{"compound": "rhombohedral ordered PtAs0.5P1.5", "space_group": "R-3", "method": "r2SCAN+rVV10", "average volume per atom [Å³ per atom]": 16}
{"compound": "hexagonal Ca3AlP3", "space_group": "P63/m", "method": "r2SCAN meta-GGA", "formation energy per atom [eV per atom]": -1.2}
{"compound": "KRaZrSbO6", "space_group": "P4/nmm", "method": "r2SCAN meta-GGA", "formation energy per atom [eV per atom]": -2.7}
{"compound": "orthorhombic Ca2GaAlO5", "space_group": "Pnma", "system": "(130) facet", "method": "r2SCAN meta-GGA", "IP [eV]": 5.7}
{"compound": "monoclinic Tl4Au3Te4", "space_group": "C2/m", "system": "(100) facet", "method": "r2SCAN+rVV10", "surface energy [J m⁻²]": 0.2}
{"compound": "cubic Co3GaB", "space_group": "Pm-3m", "system": "(110) facet", "method": "r2SCAN meta-GGA", "surface energy [J m⁻²]": 1.9}
{"compound": "triclinic In5Al7S18", "space_group": "P1", "method": "HSE06 hybrid DFT", "computed energy band gap [eV]": 3.5}
{"compound": "tetragonal BaSiP2", "space_group": "I-42d", "method": "HSE06 hybrid DFT", "computed energy band gap [eV]": 1.5}
{"compound": "Mg3CuAu9Zn7", "space_group": "Pmmm", "system": "(115) surface", "method": "the study of adsorption in HSE06 (starting from r2SCAN's structures)", "HSE06 adsorption energy of H [eV]": 0.02, "CO adsorption energy (HSE06) [eV]": -0.38, "ΔE_ads(H) − ΔE_ads(CO) (HSE06) [eV]": 0.40}
{"compound": "rhombohedral KTi3N4", "space_group": "R-3m", "method": "r2SCAN meta-GGA", "modulus of rigidity [GPa]": 118, "Young's modulus [GPa]": 291}
{"compound": "TiGeTe4", "space_group": "Cmc21", "method": "r2SCAN+D4", "theoretical density [g cm⁻³]": 6.10, "energy relative to competing phases [meV atom⁻¹]": 8}
{"compound": "KY2AuO4", "space_group": "P-3m1", "method": "r2SCAN meta-GGA", "splitting between the top two valence bands at the VBM [eV]": 0.77, "minimum VB1–VB2 splitting over states near the VBM [eV]": 0.67, "energy separation between the VBM and the opposite-spin valence band edge [eV]": 0.00}
{"compound": "cubic Y3Ru2ZnN", "space_group": "Fd-3m", "method": "r2SCAN meta-GGA", "formation energy per atom [eV per atom]": -0.7}
{"compound": "monoclinic CdBe3S4", "space_group": "P21", "system": "phosphorus-for-sulfur substitution", "method": "r2SCAN+rVV10, against HSE06's band edges", "EA − EV [eV]": 1.37, "deepest defect transition level, from the nearer of the VBM and CBM [eV]": 1.37, "peak position of the acceptor luminescence band [eV]": 2.80, "classical carrier capture barrier ΔEb [eV]": 5.18}
{"compound": "CsNaLiSb", "space_group": "Pmn21", "method": "r2SCAN+rVV10", "formation energy per atom [eV per atom]": -0.6}
{"compound": "orthorhombic Al2SnO5", "space_group": "Cmcm", "method": "r2SCAN meta-GGA", "net spin moment [Bohr magnetons per atom]": 0.0}
{"compound": "tetragonal YNiSi", "space_group": "I41md", "method": "r2SCAN meta-GGA", "average energy of a set of vacancies [eV]": 2.32}
{"compound": "Zr2SiAsSe2", "space_group": "Pmmm", "method": "r2SCAN meta-GGA", "average volume per atom [Å³ per atom]": 20}
{"compound": "monoclinic MgCdGe2N4", "space_group": "Pc", "method": "HSE06+D3", "computed electronic band gap Eg with SOC included [eV]": 3.06, "energy relative to competing phases [meV atom⁻¹]": 29}
{"compound": "trigonal Sr9O8S", "space_group": "P-3m1", "system": "rubidium-for-strontium substitution", "method": "the study of a defect (r2SCAN, against HSE06's band edges)", "formation energy of the defect with the Fermi level at mid-gap, under growth conditions that favour it [eV]": 0.43}
{"compound": "triclinic W3PoTe12O48", "space_group": "P-1", "method": "r2SCANh", "computed energy band gap [eV]": 2.6}
{"compound": "TlBa2ReO6", "space_group": "P21/c", "method": "r2SCAN meta-GGA", "modulus of rigidity [GPa]": 24, "Young's modulus [GPa]": 64}
{"compound": "tetragonal ordered AlSb0.5As0.5", "space_group": "P-4m2", "method": "a fit to the RPA's screening (on r2SCAN's bands)", "inverse range of the dielectric screening [Å⁻¹]": 1.15}
{"compound": "trigonal GaAlSe3", "space_group": "P31c", "system": "scheme: MBD-FI, parts: layers", "method": "HSE06+MBD-FI (on r2SCAN+rVV10's structures)", "HSE06+MBD-FI exfoliation energy [meV Å⁻²]": 16.4}